First-principles data

| formula | symmetry | case | functional | μ(Ta) at the transition state [Bohr magnetons] |
|---|---|---|---|---|
| IrAl | Pm3̄m | vacancy-mediated Ta diffusion, substituting for Ir, as a complex with a vacant Ir site | optB86b-vdW on r²SCAN geometries | 0 |